| Crystal | Space group | Method | Remark | Heat of formation [eV per atom] |
|---|---|---|---|---|
| ordered Al0.4Ga0.6P0.4As0.6 | No. 8 | r2SCAN+D3(BJ) | doubtful: it includes the strain energy of another functional's geometry | -0.54 |
| RuIr3Si2 | Pmc21 | DFT (r2SCAN) | - | -0.50 |